DFT results

## indium vacancy near the a-HfO2/a-In2O3 interface, 3.0 Å from interface 1 on the amorphous In2O3 side
TASK results
remark: one site in one model; the glass itself may hold the carrier; includes a wider rearrangement of the stack; the same calculation in HSE06 missed its lab check
thermodynamic charge-state transition energy (+1/-1) measured from the valence band top of amorphous In2O3: 0.93 eV
thermodynamic charge-state transition energy (-1/-3) measured from the valence band top of amorphous In2O3: 1.21 eV